Calculated properties

Crystal & Space group & Case & Method & Remark & Result \\
\hline
amorphous mixed oxide of indium, gallium and zinc in the atomic proportions 2:1:3 & - & Zn atom (with a share of the trapped electrons; neighbours O at 2.01, 2.01 and 2.12 Å; nearest metal Zn at 2.42 Å; 4.44 Å from the defect) at interstitial H (charge -1; as a hydroxyl; nearest metals Zn at 2.5 Å, Ga at 2.7 Å, Zn at 2.7 Å, In at 2.9 Å and In at 2.9 Å) & LAK ΔSCF on r2SCAN geometries & not checked against measurements; a learned potential made the glass; it may ionize in a larger cell; metals trap two of the electrons, and in HSE06 such forms are almost never as stable as charge +1; includes a lasting rearrangement of the glass; without the cell's charged background, about 0.2 eV higher per unit of positive charge & core-level Zn 2p binding-energy shift (relative to its element's mean in the defect-free film) 0.27 eV \\
Ge(111), with one H on each top Ge atom & - & etch step (*Ge)3Ge(OH) + H2O(g) → (*Ge)2Ge(OH)2 + *GeH (H2O breaking the Ge-Ge back bond), 1.25 nm² cell & RPBE//r2SCAN+rVV10 & not checked against measurements & adsorption energy before reaction (negative if bound) -0.10 eV; reaction energy (from the separated reactants to the product) 1.17 eV \\
amorphous In-Zn oxide (In:Zn = 1:3) & - & In atom (neighbours O at 2.07, 2.12 and 2.17 Å; H at 1.73 Å; nearest metal Zn at 3.23 Å; 1.73 Å from the defect) at an O vacancy holding one H (charge -1; as H on metal; the missing O was bonded to 3 In and 1 Zn; nearest metals Zn at 1.8 Å, In at 1.9 Å, Zn at 2.0 Å, In at 2.8 Å and In at 3.7 Å) & LAK on r2SCAN geometries & such values missed their lab check, which had only other elements; a learned potential made the glass; it may ionize in a larger cell; metals trap two of the electrons, and in HSE06 such forms are almost never as stable as charge +1; includes a lasting rearrangement of the glass & quadrupole coupling C_Q of ¹¹⁵In 462 MHz; field-gradient asymmetry η 0.82 \\
diamond (carbon) & - & arsenic-nitrogen pair (As$_{\mathrm{C}}$–N$_{\mathrm{C}}$), charge +1, spin 1/2, about Cs symmetry, nucleus: C with 4 C at 1.48 to 1.55 Å, 1.48 Å from the atom with the most spin, mean of 2 alike & HSE06 & - & isotropic ¹³C hyperfine coupling a -27.1 MHz; axial ¹³C hyperfine coupling b (A∥ = a + 2b) 1.13 MHz; net spin on the atom (in its Voronoi cell) -0.002 electrons; net s spin on the atom (in its PAW sphere) -0.004 electrons; net p spin on the atom (in its PAW sphere) -0.017 electrons \\
carbon on the oxygen site with added hydrogen near the interface of a-SiO$_2$ on a-InGaZnO$_4$ & - & in the amorphous InGaZnO$_4$, 1.7 Å away from interface 1 & HISS & one site in one model; includes a wider rearrangement of the stack; an unsure charge correction; its depth differs with its charge; the passivant doesn't stay bonded at the defect; a nearby site is lower; a lower state of another sort isn't counted; not checked against measurements & binding energy (positive if bound) relative to a free H atom (Fermi level at the VBM of amorphous InGaZnO4) 6.06 eV; binding energy (positive if bound) relative to a free H atom (Fermi level at mid-gap of amorphous InGaZnO4) 4.28 eV \\
the gas-phase dissociative electron attachment e⁻ + NiH(dmamp) → NiH⁻ + dmamp & - & dmamp: 1-dimethylamino-2-methyl-2-propoxo & ωB97M-V//ωB97X-D3(BJ) & not checked against measurements; a ground state's spin is unsure & thermochemical threshold energy at 0 K 3.26 eV \\
an extra Y atom in fluorosilicate glass (SiOF) with 7% F & - & charge +1, mean over cells & r²SCAN & not checked against measurements; the glass is a bond-switching model; charge or spin leaves the guest in some cells; a lower path may be missing; an electronic state is unsure & barrier to migrate 10 Å from its lowest site 2.80 eV \\
gaseous RuCl2(CO)4 & - & name: tetracarbonyldichlororuthenium & G0W0@ωB97X-D3(BJ)//ωB97X-D3(BJ) & not checked against measurements & binding energy of occupied level 13 (counted from the highest, with levels of like energy grouped) 17.8 eV; binding energy of occupied level 14 (counted from the highest, with levels of like energy grouped) 20.2 eV; binding energy of occupied level 15 (counted from the highest, with levels of like energy grouped) 20.5 eV; binding energy of occupied level 16 (counted from the highest, with levels of like energy grouped) 23.4 eV; binding energy of occupied level 17 (counted from the highest, with levels of like energy grouped) 36.4 eV \\
adsorbate-free Co(0001) surface & - & ordered monolayer of the sulfonic acid C10H5F17O3S (R-SO3H → RSO3* + ½ H2, R = 1H,1H,2H,2H-perfluorodecyl), coverage 3.81 molecules nm⁻², 2 per surface cell & rev-vdW-DF2 & this kind of calculation missed its lab check; such tilts were far too large & mean tilt of the tails from the surface normal 28.5 degrees \\
TiB2 & P6/mmm & Zn migration by the vacancy mechanism, on Ti's site, paired with a vacancy of Ti & RPBE on r2SCAN geometries & not checked against measurements; may not be converged with the cell's size & solute-vacancy binding energy (positive if they attract) -0.06 eV \\
amorphous SiO2 with 4.1 OH per nm² & - & reaction (O)2Al(OiPr)* + H2O → (O)2Al(OH)* + iPrOH (co-reactant's ligand exchange; following O-H* + AlMe2(OiPr) → O-AlMe(OiPr)* + CH4 and then O-H* + O-AlMe(OiPr)* → (O)2Al(OiPr)* + CH4; the grafted Al is bonded to two O, one OH and one Si of the surface), 1.45 nm² cell & transition-state theory on HSE06-D3(BJ)//r2SCAN+rVV10 & r2SCAN+rVV10 missed its lab check on barriers; one patch of a glass that a learned potential made; the products lie above the transition state & log10 of the rate constant of crossing the barrier in s⁻¹ (from the adsorbed state, 100 °C) 8.3; log10 of the rate constant of crossing the barrier in s⁻¹ (from the adsorbed state, 200 °C) 9.1; log10 of the rate constant of crossing the barrier in s⁻¹ (from the adsorbed state, 300 °C) 9.6; log10 of the rate constant of crossing the barrier in s⁻¹ (from the adsorbed state, 400 °C) 10.0 \\
rutile GeO2 & P42/mnm & Pt on Ge's site, charge 0, atom: O with 2 Ge at 1.86 to 1.89 Å and 1 Pt at 1.98 Å, 2.0 Å from the defect & r²SCAN & - & Bader charge of O (ground state) -1.14 e; change in the Bader charge of O (from the perfect crystal) 0.15 e \\
gaseous Ru(C4H6)(CO)3 & - & name: (butadiene)tricarbonylruthenium & G0W0@ωB97X-D3(BJ)//ωB97X-D3(BJ) & not checked against measurements & binding energy of occupied level 7 (counted from the highest, with levels of like energy grouped) 13.5 eV; binding energy of occupied level 8 (counted from the highest, with levels of like energy grouped) 13.9 eV; binding energy of occupied level 9 (counted from the highest, with levels of like energy grouped) 15.0 eV; binding energy of occupied level 10 (counted from the highest, with levels of like energy grouped) 15.6 eV; binding energy of occupied level 11 (counted from the highest, with levels of like energy grouped) 15.9 eV; binding energy of occupied level 12 (counted from the highest, with levels of like energy grouped) 15.9 eV \\
GaN (gallium(III) nitride) & - & gallium-site silver, charge 0, spin 1, about Cs symmetry, nucleus: Ag with 4 N at 2.13 to 2.18 Å, part of the defect, 2.18 Å from the atom with the most spin & HSE06 & - & net spin on the atom (in its Voronoi cell) 0.456 electrons; net s spin on the atom (in its PAW sphere) -0.013 electrons; net p spin on the atom (in its PAW sphere) 0.024 electrons; net d spin on the atom (in its PAW sphere) 0.408 electrons; net f spin on the atom (in its PAW sphere) 0.001 electrons \\
PtAl$_2$ (platinum dialuminide) & Fm$\bar{3}$m & fluorite structure, uniaxial compression along [100], other stress components relaxed & r²SCAN & past the first instability in r2SCAN & true compressive stress (at 12% compressive strain) 19.7 GPa; true compressive stress (at 14% compressive strain) 25.2 GPa; true compressive stress (at 16% compressive strain) 31.0 GPa; true compressive stress (at 18% compressive strain) 37.3 GPa; true compressive stress (at 20% compressive strain) 44.7 GPa; true compressive stress (at 22% compressive strain) 54.0 GPa \\
monoclinic HfO2 & P21/c & N on O's site next to Sn on Hf's site, charge +2, spin 1/2, on the O site with 3 Hf at a mean 2.08 Å, about C1 symmetry, nucleus: N with 1 O at 1.39 Å and 2 Hf at 2.14 to 2.24 Å, part of the defect and with the most spin & HSE06 & - & isotropic ¹⁴N hyperfine coupling a 33.4 MHz; axial ¹⁴N hyperfine coupling b (A∥ = a + 2b) 40.4 MHz; quadrupole coupling eQVzz/h of ¹⁴N -7.15 MHz; field-gradient asymmetry η 0.51; net spin on the atom (in its Voronoi cell) 0.784 electrons; net s spin on the atom (in its PAW sphere) 0.022 electrons \\
gas-phase ion-pair formation e⁻ + SiF(OMe)3 → Si(OMe)3⁺ + F⁻ + e⁻ & - & - & CCSD(T)//ωB97X-D3(BJ) & not checked against measurements & thermochemical threshold energy at 0 K 9.80 eV \\
the reaction AlI3* → AlI2* + I* on Al/Co-terminated CoAl(110) precovered with 3.3 I per nm² & - & 0.91 nm² cell & harmonic transition-state theory on optB88-vdW//rev-vdW-DF2 & the same calculation in rev-vdW-DF2 missed its lab check on clean surfaces' barriers; may be too fast, as any rise to the separated fragments isn't counted & log10 of the forward rate constant in s⁻¹ (200 °C) 10.3; log10 of the forward rate constant in s⁻¹ (300 °C) 10.7; log10 of the forward rate constant in s⁻¹ (400 °C) 11.0; log10 of the reaction probability per collision from the gas (300 °C, if the layer doesn't block it) 0.0 \\
gas-phase reaction Hf(NH2)(OMe)3 → Hf(OMe)3 + NH2 & - & - & a collision-limit estimate on ωB97M(2)//PBE0-D3(BJ) & not checked against measurements & log10 of an upper bound on the high-pressure rate constant in s⁻¹ (200 °C) -28.9; log10 of an upper bound on the high-pressure rate constant in s⁻¹ (300 °C) -20.7; log10 of an upper bound on the high-pressure rate constant in s⁻¹ (400 °C) -14.9 \\
HfC (hafnium monocarbide) & Fm$\bar{3}$m & vacancy-mediated migration of gold, at a Hf lattice site with a paired Hf vacancy, rich limits bounded by the pure elements or by spontaneously forming vacancies, no competing compounds included & optB86b-vdW on r2SCAN geometries & the same calculation in r2SCAN missed its lab check; an upper bound; a lower path may be missing; diffusion in real samples may be far faster & activation energy of diffusion with equilibrium vacancies (Hf-rich) 9.98 eV; activation energy of diffusion with equilibrium vacancies (C-rich) 8.56 eV \\
freestanding (112)-oriented tetragonal Hf$_{0.5}$Zr$_{0.5}$O$_2$ (P42/nmc) thin film with a thickness of 8 cation layers & - & cations ordered in alternating Hf and Zr planes, 3 HCl added to each face of the 37 Å² surface cell, Miller indices for a 3.6 × 3.6 × 5.2 Å cell & r2SCAN+rVV10 & not checked against measurements; it may have no barrier to the lower form; only metastable & surface stress along the cell's 5.06 Å edge (positive if tensile) -2.46 N/m; surface stress perpendicular to the cell's 5.06 Å edge (positive if tensile) -0.47 N/m; magnitude of the shear surface stress along the cell's 5.06 Å edge 0.04 N/m \\
gas-phase dissociation Co(CO)(NO)(PMe3) → Co(CO)(PMe3) + NO & - & - & B2GP-PLYP-D3(BJ)//ωB97X-D3(BJ) & not checked against measurements; spin-contaminated; an electronic state is unsure & bond dissociation energy at 0 K 2.39 eV \\
bare hex-La$_2$O$_3$(0001) & - & ordered monolayer of the thiol C12H26S (R-SH → RS* + H*, R = dodecyl, H* on a surface anion), coverage 3.74 molecules nm⁻², 2 per surface cell & optB88-vdW on rev-vdW-DF2 geometries & not checked against measurements; includes a rearrangement of the surface & reaction energy per molecule (from the uncoated surface and the gas, negative if favourable) -2.67 eV \\
a-Al$_2$O$_3$/a-SiO$_2$ stack & - & Al atom (bonded to 4 O at 1.75 to 1.84 Å; 3.0 Å from the defect's centre; 5.4 Å into the amorphous Al2O3 from the interface) at an O vacancy (charge +2; 5.2 Å into the amorphous Al2O3 from the interface) in a stack & r2SCAN ΔSCF on HSE06 geometries & atoms' shifts narrowly missed their lab check; one small model of the interface; includes a wider rearrangement of the stack; the frozen core made Al's shifts 12% off in test molecules & core-level Al 2p binding-energy shift (relative to the same atom without the defect) 0.35 eV \\